First-principles data

Within r²SCAN+D3(BJ), a (11-20)-oriented rhombohedral SrRhF<sub>6</sub> surface (R-3m, rhombohedral) (10.8 Å thick film) is found to have a γ<sub>surf</sub> of 0.25 J m⁻².

A neutral In vacancy (site 2 of 3) in In3Ga5P6As2 (R3m) (48-atom cell) was studied in DFT (LDA), where its largest atomic spin magnetic moment equals 0.542 μB.

A neutral Au-on-Ca antisite in Ca3YAu4 (Im-3m) (32-atom cell) was studied in hybrid DFT (HSE06), where its DOS near E<sub>F</sub> (about ±0.4 eV) equals 0.540 states/eV per atom.

hexagonal CaY<sub>3</sub> (P6<sub>3</sub>/mmc, hexagonal) was studied in r²SCAN-L, where its DOS near E<sub>F</sub> (about ±0.2 eV) equals 2.250 states/eV per atom.

Zr<sub>Pa</sub> in fluorite protactinium dioxide (on 1 of 8 sublattice sites) was studied in DFT (PBEsol), where its length of lattice vector a equals 5.357 Å, its mean dopant-site bond length (CN = 8) equals 2.273 Å and its atomic volume change ΔΩ/Ω<sub>0</sub> equals -1.959 %.

Within DFT (PBEsol), a (100)-oriented tetragonal In<sub>5</sub>AsSb<sub>4</sub> surface (I-4, tetragonal) (10.2 Å thick film) (remark: doubtful: the cells may differ in a second way, such as a distortion that only some of them made, so their differences needn't come from the stated change) is found to have an E<sub>vac</sub> − E<sub>VBM</sub> of 4.86 eV.

Within hybrid DFT (HSE06), a sheet of HfTiPt2Se8 (remark: doubtful) is found to have an E<sub>vac</sub> − E<sub>VBM</sub> of 5.73 eV.

Within PET-OMAD-S+D3(BJ) (machine-learned potential), a (110)-oriented tetragonal Al<sub>2</sub>GeSe surface (I-42d, tetragonal) (6.1 Å thick film) is found to have a γ<sub>surf</sub> of 0.91 J m⁻².

Within hybrid DFT (HSE06), monoclinic Sr<sub>2</sub>Sc<sub>2</sub>O<sub>5</sub> (C2/m, monoclinic) is found to have a computed lowest direct bandgap of 5.255 eV.

Ni substituting for Rh (site 3 of 3) in Y4Rh3Pd (P4/mmm) (1 in 12) was studied in BEEF-vdW, where its DOS near E<sub>F</sub> (about ±0.4 eV) equals 0.561 states/eV per atom.

Within rev-vdW-DF2, tetragonal Nb<sub>2</sub>Ir<sub>2</sub>In (P4/mbm, tetragonal) (remark: doubtful: it includes the strain energy of another functional's geometry) is found to have a formation enthalpy of -0.36 eV per atom.

A neutral Mo vacancy (next to 6 S) in TiMo3S6Se2 (Pmm2) (24-atom cell, from the pure elements) was studied in PET-OMAD-S (machine-learned potential) (remark: doubtful: it includes the strain energy of another functional's geometry), where its formation enthalpy equals 4.81 eV.

Within optB86b-vdW, orthorhombic Sc<sub>2</sub>SbBi (Pbcm, orthorhombic) is found to have a DOS near E<sub>F</sub> (about ±0.4 eV) of 0.298 states/eV per atom.

Within DFT (PBEsol), monoclinic La<sub>2</sub>PdNiCu (P2<sub>1</sub>/m, monoclinic) is found to have a DOS near E<sub>F</sub> (about ±0.2 eV) of 0.708 states/eV per atom, a modulus of rigidity (Hill average) of 17.03 GPa, an isotropic Young's modulus in the Voigt–Reuss–Hill (VRH) scheme of 47.04 GPa, an isotropic Poisson ratio (VRH) of 0.381, a longitudinal sound speed in the polycrystalline material of 3.315 km/s and a v<sub>t</sub> (polycrystal) of 1.452 km/s.

a (100)-oriented tetragonal Ba<sub>2</sub>CuGe<sub>2</sub>O<sub>7</sub> surface (P-42<sub>1</sub>m, tetragonal) (8.5 Å thick film) was studied in DFT (PBEsol), where its electron affinity (EA) equals 3.64 eV.

Within DFT (r2SCAN), neutral U<sub>Ni</sub> (6-fold site) in AuBe5-type UNi<sub>5</sub> (24-atom simulation cell, Ni-rich chemical potentials) is found to have a formation enthalpy of 3.03 eV.

Within DFT (PBEsol), Mn<sub>Rh</sub> in monoclinic Hf<sub>3</sub>Rh<sub>2</sub>PdGaAl<sub>2</sub> (Cm, monoclinic) (on 1 of 6 sublattice sites) is found to have a DOS near E<sub>F</sub> (about ±0.4 eV) of 0.516 states/eV per atom.

Within DFT (PBEsol), neutral Vac<sub>Sr</sub> in tetragonal Sr<sub>2</sub>CaLaIr (P4/mmm, tetragonal) (calculated in a cell of 30 atoms) is found to have a DOS near E<sub>F</sub> (about ±0.4 eV) of 0.899 states/eV per atom.

Neutral Al<sub>Sc</sub> (next to 8 Sc and 4 Sn) in tetragonal Sc<sub>6</sub>AlSn (P4/mmm, tetragonal) (32-atom simulation cell, with respect to the elemental phases) was studied in r²SCAN+SOC (remark: doubtful: it includes the strain energy of another functional's geometry), where its formation enthalpy equals -0.30 eV.

Within hybrid DFT (HSE06), a (101)-oriented tetragonal Lu<sub>2</sub>BiO<sub>2</sub> surface (I4/mmm, tetragonal) (3.6 Å thick film) is found to have a computed band gap of 0.00 eV. Experimentally, bulk Lu2BiO2 (ThCr2Si2 type, I4/mmm) has a band gap of 0 eV (a metal, no gap).

The (110) surface of Pd8ZnIn2 (C2/m) (3.9 Å film) was studied in r²SCAN+SOC (remark: doubtful: it includes the strain energy of another functional's geometry), where its γ<sub>surf</sub> equals 1.58 J m⁻².

The (10-10) surface of Ag3ZnAl6 (P-3m1) (10.2 Å film) was studied in DFT (PBEsol), where its DOS near E<sub>F</sub> (about ±0.2 eV) equals 0.359 states/eV per atom.

Within CHGNet 0.3.0 (machine-learned potential), orthorhombic ZnVO<sub>3</sub> (Cmcm, orthorhombic) is found to have a max. Γ phonon freq. (computed cell) of 857.7 cm^-1.

Within BEEF-vdW, the (11-20) surface of SrIn2N2 (P63/mmc) (3.5 Å film) is found to have a computed band gap of 0.54 eV.

Within mBEEF, trigonal HfZrC (P3m1, trigonal) is found to have a DOS near E<sub>F</sub> (about ±0.4 eV) of 0.718 states/eV per atom.

P<sub>Ge</sub> (site 1 of 9) in orthorhombic Ge<sub>9</sub>Si<sub>5</sub> (Imm2, orthorhombic) (on 1 of 18 sublattice sites) was studied in SevenNet-l3i5 (machine-learned potential), where its energy of substitution equals 0.18 eV.

Within MACE-MPA-0 (machine-learned potential), monoclinic Ga3AlInBP6 (Cm, No. 8) is found to have an average volume per atom of 20.3 Å^3/atom.

Within hybrid DFT (HSE06), a (100)-oriented tetragonal WPd<sub>3</sub> surface (I4/mmm, tetragonal) (7.7 Å thick film) is found to have a DOS near E<sub>F</sub> (about ±0.2 eV) of 0.413 states/eV per atom.

Within DFT (PBEsol), tetragonal FeCoPd<sub>4</sub> (P4/mmm, tetragonal) is found to have a bulk modulus K of 202 GPa.

The (001) face of rutile (titanium dioxide) (7.4 Å thick film) was studied in hybrid DFT (HSE06), where its computed lowest direct bandgap equals 3.193 eV. In the lab, bulk TiO2 (rutile, P42/mnm) shows a smallest direct gap of 3.2 eV.

Within DFT (r2SCAN), Mg2CdHg5Se2Te6 (P1) (remark: doubtful) is found to have a computed band gap of 0.20 eV.

Within PBEsol+D3(BJ), InGa3Al8As12 (Cm) (remark: doubtful: it includes the strain energy of another functional's geometry) is found to have a formation enthalpy of -0.33 eV per atom.